Calculated properties

Formula  Space group  Case  Method  Result  observed
barium lead oxide BaPbO2  C2/c  -  r²SCAN  crystal density 7.81 g/cm3; ΔE vs. competing phases 59 meV/atom; cohesive energy (E_coh) 4.67 eV per atom  -
vanadium silicide V5Si  Cmmm  -  r²SCAN  crystal density 6.00 g/cm3; ΔE vs. competing phases 69 meV/atom; cohesive energy (E_coh) 4.95 eV per atom; total density of states (TDOS) at EF 0.79 per eV per atom  -
cesium tin sulfide Cs2SnS3  C2/m  -  r2SCAN+rVV10  crystal density 3.73 g/cm3; ΔE vs. competing phases -28 meV/atom; cohesive energy (E_coh) 3.54 eV per atom  -
tantalum chromium boride Ta2CrB6  P6/mmm  -  r2SCAN+rVV10  crystal density 10.15 g/cm3; ΔE vs. competing phases 31 meV/atom; cohesive energy (E_coh) 7.09 eV per atom; total density of states (TDOS) at EF 0.20 per eV per atom  -
copper cadmium gallium selenide CuCd2GaSe4  I-42m  -  r2SCAN+rVV10  crystal density 5.64 g/cm3; ΔE vs. competing phases 21 meV/atom; cohesive energy (E_coh) 3.20 eV per atom  -
Lu31BiO32(O2)16  Cm  -  r²SCAN  crystal density 9.45 g/cm3; ΔE vs. competing phases 32 meV/atom; cohesive energy (E_coh) 6.44 eV per atom  -
intermetallic HoIrCu  Imma  -  r²SCAN  crystal density 13.96 g/cm3; ΔE vs. competing phases -11 meV/atom; total density of states (TDOS) at EF 0.46 per eV per atom  -
Bi2MgO4  C2/m  -  r²SCAN  crystal density 7.99 g/cm3; ΔE vs. competing phases 49 meV/atom; cohesive energy (E_coh) 4.24 eV per atom  -
cerium scandium silicide CeScSi  I4/mmm  -  r2SCAN+rVV10  crystal density 4.83 g/cm3; ΔE vs. competing phases 22 meV/atom; cohesive energy (E_coh) 5.10 eV per atom; total density of states (TDOS) at EF 1.10 per eV per atom  -
intermetallic Ta8Sn  R-3  -  r²SCAN  crystal density 15.70 g/cm3; ΔE vs. competing phases 64 meV/atom; cohesive energy (E_coh) 7.45 eV per atom; total density of states (TDOS) at EF 1.24 per eV per atom  -
Tb2Sc3Si4  P21/c  -  r²SCAN  crystal density 5.10 g/cm3; ΔE vs. competing phases -33 meV/atom; total density of states (TDOS) at EF 0.76 per eV per atom  -
CaCd4S5  P3m1  -  r²SCAN  crystal density 4.08 g/cm3; ΔE vs. competing phases 77 meV/atom; cohesive energy (E_coh) 3.18 eV per atom  -
Ra5Si2N6  P212121  -  r²SCAN  crystal density 7.93 g/cm3; ΔE vs. competing phases 30 meV/atom; cohesive energy (E_coh) 4.40 eV per atom  -
lithium neodymium titanium oxide LiNdTi2O6  Pmc2_1  -  r²SCAN  crystal density 5.06 g/cm3; ΔE vs. competing phases 13 meV/atom  -
indium selenide In3Se4  R-3m  -  r²SCAN  crystal density 6.00 g/cm3; ΔE vs. competing phases 37 meV/atom; cohesive energy (E_coh) 3.12 eV per atom; total density of states (TDOS) at EF 0.14 per eV per atom  -
lanthanum gallium oxide La3GaO6  Cmc2_1  -  r2SCAN+rVV10  crystal density 6.18 g/cm3; ΔE vs. competing phases 2 meV/atom; cohesive energy (E_coh) 6.67 eV per atom  -
intermetallic CaPd4Sn2  P4_2/mnm  -  r²SCAN  crystal density 8.56 g/cm3; ΔE vs. competing phases 61 meV/atom; cohesive energy (E_coh) 4.18 eV per atom; total density of states (TDOS) at EF 0.52 per eV per atom  -
barium bismuth arsenide BaBiAs2  C2/m  -  r2SCANh  crystal density 6.59 g/cm3; ΔE vs. competing phases 32 meV/atom  -
rock-salt zirconium mononitride  -  non-spin-polarized  r2SCAN+rVV10  crystal density 7.29 g/cm3; cohesive energy (E_coh) 7.41 eV per atom; total density of states (TDOS) at EF 0.322 per eV per atom  ZrN (Fm-3m): density 7.18 g/cm³; ZrN (NaCl type, Fm-3m): cohesive energy 7.48 eV per atom
As3 Ge3 Rb1  Pnma  -  r²SCAN  crystal density 4.49 g/cm3; ΔE vs. competing phases -9 meV/atom; cohesive energy (E_coh) 3.25 eV per atom  -
Ge1 Ni1 Sb1  Pbca  -  r²SCAN  crystal density 7.85 g/cm3; ΔE vs. competing phases 44 meV/atom; cohesive energy (E_coh) 3.83 eV per atom; total density of states (TDOS) at EF 0.18 per eV per atom  -
intermetallic Ti3Pd5  P4/mmm  -  r²SCAN  crystal density 9.14 g/cm3; ΔE vs. competing phases -2 meV/atom; cohesive energy (E_coh) 4.95 eV per atom; total density of states (TDOS) at EF 0.57 per eV per atom  -
scandium aluminum oxide Sc3AlO6  Ia-3  -  r2SCAN+rVV10  crystal density 3.89 g/cm3; ΔE vs. competing phases 62 meV/atom; cohesive energy (E_coh) 7.06 eV per atom  -
Y2RhGa8  P4/mmm  -  r²SCAN  crystal density 6.88 g/cm3; ΔE vs. competing phases 31 meV/atom; cohesive energy (E_coh) 3.90 eV per atom; total density of states (TDOS) at EF 0.34 per eV per atom  -